Computed values

In4CuAg (space group No. 97) was studied in r2SCAN meta-GGA (remark: doubtful: it includes the strain energy of another functional's geometry), where its heat of formation equals 0.0 eV per atom.
Neutral lead on the tellurium site in CdPbTe2 (space group No. 166) (simulation box of 28 atoms) was studied in revTPSS, where its density of electronic states g(E) within roughly 0.4 eV on either side of the Fermi level equals 0.251 states/eV per atom.
A nitrogen-on-oxygen substitution in HfLi8O6 (space group No. 148) (16.7% N doping) was studied in DFT (PBE), where its total spin magnetic moment of the cell equals 1 μ_B and its largest on-site spin moment equals 0.505 μ_B.
Within optB88-vdW, AlIn3Mg2O8 (space group No. 166) is found to have a m_h* (harmonic average over directions) of 1.351 m₀.
Co6MgSi2Ge4 (space group No. 187) was studied in r2SCAN meta-GGA, where its density of electronic states g(E) within roughly 0.4 eV on either side of the Fermi level equals 0.410 states/eV per atom.
TaNb2V3N6 (space group P-6m2) was studied in PET-OMAD-S (machine-learned potential), where its bulk elastic modulus equals 309 GPa.
The (001) surface of WGeSi (space group C2/m) (6.1 Å film) was studied in DFT (PBE), where its theoretical electronic band gap equals 0.0 eV.
A gallium-on-germanium substitution (site 5 of 5) in Ge5Si7 (space group No. 1) (1 in every 10 substituted) was studied in DFT (PBE), where its theoretical maximum bandgap in the neighbourhood of the Fermi energy equals 0.380 eV and its theoretical occupied-unoccupied gap equals 0.000 eV.
iron(III) bromide (FeBr3) (space group No. 148) (with -2.4% equibiaxial strain applied parallel to (0001)) was studied in r2SCAN+rVV10, where its theoretical maximum bandgap in the neighbourhood of the Fermi energy equals 1.099 eV and its theoretical occupied-unoccupied gap equals 1.099 eV.
Within MEAM (force field), a (10-10) slab of iron palladium (FePd) (space group No. 194) (d_slab = 4.6 Å) is found to have an E_surf of 1.8 J/m2.
Neutral tin on the silicon site (site 3 of 3) in SnGe2Si3N8 (space group No. 6) (simulation box of 28 atoms) was studied in DFT (PBE), where its theoretical maximum bandgap in the neighbourhood of the Fermi energy equals 2.157 eV and its theoretical occupied-unoccupied gap equals 2.157 eV.
Within PBE+D4, a sheet of Ga2TeSe (space group P-3m1) (3 layers) is found to have a m_h* (harmonic average over directions) of 1.246 m₀.